Computed values

Compound  Symmetry  System  Functional  Remark  Result  experimental value
rutile germanium(IV) oxide  P4_2/mnm, #136  In_{Ge}  HSE06 hybrid DFT  the host's gap may be too narrow; not checked against measurements  transition level above valence band (0/-1) 0.23 eV; transition level below conduction band (0/-1) 3.58 eV  -
W-substitutional Zn in freestanding ML 2H-WS2  -  -  rev-vdW-DF2  such values missed their lab check  transition level above valence band (+1/0) 0.07 eV; transition level below conduction band (+1/0) 1.79 eV; transition level relative to the vacuum level (+1/0) -5.86 eV; transition level above valence band (0/-1) 1.09 eV; transition level below conduction band (0/-1) 0.77 eV; transition level relative to the vacuum level (0/-1) -4.84 eV  -
monoclinic gallium sesquioxide  -  Ta_{Ga}, 4i site, CN = 6 (O), mean d = 2.00 Å  DD-RSH-CAM  a lower state may be missing; spin-orbit coupling matters here, and is left out; less sure for a partly filled d or f shell; the host's gap may be too wide  transition level above valence band (+2/+1) 4.82 eV; transition level below conduction band (+2/+1) 0.93 eV  -
B3 aluminum monophosphide  -  W_{i}  DD-RSH-CAM  a lower state may be missing; spin-orbit coupling matters here, and is left out; less sure for a partly filled d or f shell; this method missed its lab check  transition level above valence band (+2/+1) 0.85 eV; transition level below conduction band (+2/+1) 1.64 eV; transition level above valence band (+1/0) 1.46 eV; transition level below conduction band (+1/0) 1.03 eV  -
additional beryllium atom in the amorphous Si3N4 matrix  -  ground-state site in each structural model, averaged over models  DD-PBE0 on r2SCAN geometries  not checked against measurements; a learned potential made the glass; the guest binds to a flaw of the glass in some cells  transition level above valence band (+2/0) 2.49 eV  -
rutile (titanium(IV) oxide)  -  Cr_{i}  r2SCAN with HSE06 band edges  a lower state may be missing; less sure for a partly filled d or f shell; an unsure finite-size correction; the host's gap is unsure  transition level above valence band (+6/+4) 0.98 eV; transition level below conduction band (+6/+4) 2.40 eV  -
aluminium nitride (AlN)  -  Ta_{i}  HSE06 hybrid DFT  a lower state may be missing; the guest may have taken a host atom's site; spin-orbit coupling matters here, and is left out; less sure for a partly filled d or f shell; an unsure finite-size correction; the host's gap may be too narrow; this method missed its lab check  transition level above valence band (+5/+4) 1.46 eV; transition level below conduction band (+5/+4) 4.14 eV  -
4H-SiC  P63mc  F on C's site next to a vacancy of C, in its lowest form at each charge  HSE06 hybrid DFT  its two charges lie on unlike sites or axes; not checked against measurements  transition level above valence band (+1/0) 2.22 eV; pressure coefficient of the transition level's height above the valence band (+1/0) 7 meV/GPa; pressure coefficient of the transition level's depth below the conduction band (+1/0) -5 meV/GPa  -
tellurantimony (diantimony tritelluride)  -  Na_{Sb}  DD-RSH-CAM + a hydrogenic model with r2SCAN's band mass  an unsure finite-size correction; spin-orbit coupling matters here, and is left out; this method missed its lab check  transition level above valence band (0/-1) 0.00 eV; transition level below conduction band (0/-1) 0.28 eV; transition level above valence band (-1/-2) 0.00 eV; transition level below conduction band (-1/-2) 0.28 eV  -
low quartz (silicon(IV) oxide)  -  Tc_{Si}, most stable geometry for each charge state  r2SCAN meta-GGA  the spin is unsure; not checked against measurements  transition level above valence band (+1/0) 2.82 eV; pressure coefficient of the transition level's height above the valence band (+1/0) 43 meV/GPa; pressure coefficient of the transition level's depth below the conduction band (+1/0) 50 meV/GPa  -
alpha-aluminium trifluoride  R-3c, #167  N_{i}  G₀W₀@r2SCAN + r2SCAN relaxation energies  a lower state may be missing; the host's gap may be too narrow; not converged with the cell's size; not checked against measurements  transition level above valence band (0/-1) 9.11 eV  -
zinc-blende InP  F-43m  Cr on In's site  HSE06 hybrid DFT  less sure for a partly filled d or f shell; this method missed its lab check  transition level above valence band (+1/0) 0.22 eV; transition level below conduction band (+1/0) 1.19 eV; transition level above valence band (0/-1) 0.79 eV; transition level below conduction band (0/-1) 0.62 eV  InP (F-43m): defect level above the valence band 0.56 eV (for Cr, donor, isolated substitutional, temperature-dependent Hall), defect level above the valence band 0.96 eV (for Cr, acceptor), defect level below the conduction band 0.39 eV (for Cr, acceptor, substitutional, temperature-dependent resistivity)